transition-state theory on HSE06-D3(BJ)//r2SCAN+rVV10 run on amorphous SiO2 with 4.1 OH per nm², tricarbonyl(2,3-dimethylbutadiene)ruthenium adsorbed on a full inhibitor layer of bis(dimethylamino)dimethylsilane (bound by SiMe2(NMe2)2 + H* → SiC4H12N* + C2H7N; 2.1 per nm²), less one molecule per cell,, 1.45 nm² cell, gas at 10 Pa (remark: not checked against measurements; one patch of a glass that a learned potential made; the reference layer relaxed to a lower form; the slab has a lower form; with estimated vibrations) finished: common logarithm of the fraction of sites occupied by the intact molecule at equilibrium at 250 °C, disregarding reactions = -8.5